DFT results

Within DFT (PBEsol), a single Ti atom adsorbed on Al(110) (remark: the same calculation in r2SCAN+rVV10 missed its lab check on barriers; the adatom is metastable, as it's lower once it enters or rearranges the surface) is found to have a hopping diffusion barrier in the second easiest direction of 1.804 eV and a barrier for exchange with a surface atom of 0.075 eV.